Simulation summary

Calculations on orthorhombic Pca2_1 ZrO₂:Ce with Ce on 6.25% of cation sites and the dopants put into adjacent cation planes in turn, the planes normal to the polar phase's c axis (0 GPa, relaxed Zr₃₀Ce₂O₆₄ supercell, single domain, 1-axis on the long axis, 3-axis on the polarization vector as defined from cubic fluorite) with r2SCAN+rVV10 yield a clamped-ion piezoelectric constant e33 of 0.66 C/m², an internal-strain term of e33 of -2.51 C/m² and a clamped-ion elastic modulus C33 of 416 GPa.

With r2SCAN+rVV10, we obtain for polar orthorhombic (Pca21) HfO2 with Al on 6.25% of the cation sites and compensating vacancies on 1.56% of the O sites ((111) film at -2% biaxial strain, one quasi-random Hf30Al2O63 cell, single domain, axis 1 the long one and 3 along the polarization as counted from fluorite) (remark: the polar phase is strongly distorted) a clamped-ion piezoelectric constant e33 of 0.47 C/m², an internal-strain term of e33 of -1.65 C/m² and a clamped-ion elastic modulus C33 of 491 GPa.

Calculations on polar orthorhombic (Pca21) Hf₀.₅Zr₀.₅O₂ with Gd on 6.25% of the cation sites and compensating vacancies on 1.56% of the O sites (single-domain (001) epitaxial film at +3% in-plane biaxial strain, single Hf₁₅Zr₁₅Gd₂O₆₃ SQS, 1 ∥ long axis, 3 ∥ polarization defined relative to the fluorite phase) with r2SCAN+rVV10 yield a clamped-ion piezoelectric constant e33 of 0.52 C/m², an internal-strain term of e33 of -3.00 C/m² and a clamped-ion elastic modulus C33 of 397 GPa.

With r2SCAN+rVV10, we obtain for polar orthorhombic (Pca21) Hf0.5Zr0.5O2 with Sr on 3.12% of the cation sites and compensating vacancies on 1.56% of the O sites ((001) film at +3% biaxial strain, one quasi-random Zr16Hf15SrO63 cell, single domain, axis 1 the long one and 3 along the polarization as counted from fluorite) a clamped-ion piezoelectric constant e33 of 0.51 C/m², an internal-strain term of e33 of -3.17 C/m² and a clamped-ion elastic modulus C33 of 398 GPa.

Calculations on Ce-doped polar orthorhombic Hf₀.₅Zr₀.₅O₂ (Pca2₁) with Ce on 3.12% of cation sites (σ = 0, Zr₁₆Hf₁₅CeO₆₄ SQS (one configuration), monodomain, direction 1 = longest axis, direction 3 = +P defined from the fluorite structure) with r2SCAN+rVV10 yield a clamped-ion piezoelectric constant e33 of 0.64 C/m², an internal-strain term of e33 of -2.23 C/m² and a clamped-ion elastic modulus C33 of 434 GPa.

With r2SCAN+rVV10, we obtain for wurtzite Al0.75Sc0.25N with Hf on 18.8% of the cation sites and compensating vacancies on 6.25% of the cation sites (stress-free, one quasi-random Al24Sc12Hf9N48 cell, single domain) a clamped-ion piezoelectric constant e33 of -0.08 C/m², an internal-strain term of e33 of 4.38 C/m² and a clamped-ion elastic modulus C33 of 357 GPa.

Calculations on wurtzite AlN:Mg,Zr (12.5 cation% Mg, 12.5 cation% Zr, substituted only in every second basal plane) (variable-cell relaxation to zero stress, Al₃₆Mg₆Zr₆N₄₈ supercell, single-domain state) with r2SCAN+rVV10 yield a clamped-ion piezoelectric constant e33 of -0.50 C/m², an internal-strain term of e33 of 2.28 C/m² and a clamped-ion elastic modulus C33 of 411 GPa.

Calculations on wurtzite AlN with 4.17% Ca and 2.08% Ta on the cation sublattice (stress-free, Al₄₅Ca₂TaN₄₈ SQS supercell, one configuration, monodomain) with r2SCAN+rVV10 yield a clamped-ion piezoelectric constant e33 of -0.45 C/m², an internal-strain term of e33 of 2.05 C/m² and a clamped-ion elastic modulus C33 of 448 GPa.